Calculated properties

Within PBEsol, amorphous Ru72Al18C10 (melt-quenched) (remark: some light atoms bonded to each other; a learned potential made the glass) is found to have a closest C···C contact of 1.46 Å, a shortest d(C–Al) of 2.15 Å, a shortest d(C–Ru) of 1.94 Å, a closest Al···Al contact of 2.61 Å, a shortest d(Al–Ru) of 2.35 Å and a closest Ru···Ru contact of 2.33 Å. Within r2SCAN+rVV10, antipolar orthorhombic (Pbca) Hf0.5Zr0.5O2 with Ca on 6.25% of the cation sites and Ta on 12.5% of the cation sites (stress-free, one quasi-random Hf13Zr13Ta4Ca2O64 cell) is found to have an ECN of Ta of 6.6, an average length of bonds to Ta of 2.045 Å, an ECN of Hf of 6.8, an average length of bonds to Hf of 2.133 Å, an ECN of Zr of 6.7 and an average length of bonds to Zr of 2.143 Å.